AlGaO$_3$ [R3c]
functional: DFT (PBEsol)
highest zone-centre vibration of the computed cell: 702.4 cm⁻¹

TiGa3 [Pm-3m]
functional: DFT (PBEsol)
density of states within about 0.4 eV of the Fermi level: 0.537 states/eV per atom

yttrium niobate (YNbO$_4$) [Imm2]
functional: r2SCAN meta-GGA
lattice constant a: 4.012 Å
lattice constant b: 6.574 Å
lattice constant c: 9.975 Å
density: 3.103 g/cm³
mean distance to the nearest neighbour: 1.941 Å
shortest distance between two atoms: 1.826 Å
expt.: YNbO4 (C2/c): density = 5.52 g/cm³

ordered AlP$_{0.5}$As$_{0.5}$ [P3m1], neutral As on the Al site (As$_\text{Al}$) (next to 1 As and 3 P), calculated in a cell of 32 atoms
functional: DFT (PBE)
theoretical widest gap near the Fermi level: 0.439 eV
theoretical gap between filled and empty levels: 0.439 eV

TaCuS$_3$ [Pnma], (001) facet, t$_{film}$ = 5.8 Å
functional: DFT (PBEsol)
electron affinity: 5.1 eV

ordered Hf$_{0.5}$Zr$_{0.5}$ [R$\bar{3}$m]
functional: PET-OMAD-S (machine-learned potential)
shear modulus (Hill average): 19.68 GPa
Young's modulus (Hill average): 55.23 GPa
elastic constant C11: 136.0 GPa
elastic constant C12: 79.72 GPa
elastic constant C13: 69.55 GPa
elastic constant C33: 148.2 GPa

SnSi$_2$O$_6$ [C2]
functional: DFT (PBEsol)
volume: 14 Å³ per atom

WGeSi [I4mm], (110) facet, t$_{film}$ = 18.4 Å
functional: rev-vdW-DF2
density of states within about 0.2 eV of the Fermi level: 0.502 states/eV per atom

SnSi5C6 [P3m1], Al substituting for Sn, 1 in 4
functional: r2SCAN meta-GGA
remark: doubtful: it includes the strain energy of another functional's geometry
substitution energy: -2.6 eV

WNbS$_4$ [P$\bar{6}$m2], neutral vacancy on the W sublattice (V$_\text{W}$), calculated in a cell of 24 atoms
functional: r2SCAN+D3(BJ)
density of states within about 0.4 eV of the Fermi level: 0.632 states/eV per atom

Ti4C3 [R-3m], Si substituting for C (6-fold site), 1 in 12
functional: DFT (PBE)
density of states within about 0.4 eV of the Fermi level: 0.678 states/eV per atom

MgTe$_3$ [P$\bar{4}$2$_1$m], (100) facet, t$_{film}$ = 11.7 Å
functional: HSE06 hybrid DFT
remark: doubtful: the cells may differ in a second way, such as a distortion that only some of them made, so their differences needn't come from the stated change
theoretical smallest direct gap: 1.535 eV